{"compound": "threefold-coordinated Ge with two Si and one Ge neighbours and an unpaired dangling bond, near SiO2 on relaxed Si0.75Ge0.25(001)", "system": "0.9 Å into the Si0.75Ge0.25 from interface 1, total charge 0, reaction: Ge• + HF → Ge-F + H", "method": "r²SCAN+rVV10", "remark": "one path at one site in one model; not checked against measurements", "reaction energy at infinite separation of reactants and products [eV]": 0.90}
{"compound": "a Ge dangling bond (backed by two Si and one Ge) near the interface of SiO2 on relaxed Si0.25Ge0.75(001)", "system": "0.9 Å into the Si0.25Ge0.75 from interface 1, total charge 0, reaction: Ge• + HCl → Ge-Cl + H", "method": "LC-ωPBE", "remark": "one path at one site in one model; not checked against measurements", "reaction energy at infinite separation of reactants and products [eV]": 1.00}
{"compound": "a Ge dangling bond (backed by two Ge and one O) near the interface of Al2O3 on Ge(001)", "system": "0.9 Å into the Ge from interface 1, the upper (001) face of Ge against Al2O3, total charge 0, reaction: Ge• + HCl → Ge-Cl + H", "method": "RPBE", "remark": "one path at one site in one model; not checked against measurements", "reaction energy at infinite separation of reactants and products [eV]": 1.87}
{"compound": "trivalent Si center back-bonded to two Si atoms and one O atom near the Si(001)/HfSiO4 interface", "system": "0.7 Å into the Si from interface 1, the upper (001) face of Si against HfSiO4, total charge 0, reaction: Si• + H2 → Si-H + H", "method": "r²SCAN", "remark": "one path at one site in one model; the same calculation in HSE06 missed its lab check", "reaction energy at infinite separation of reactants and products [eV]": 1.10}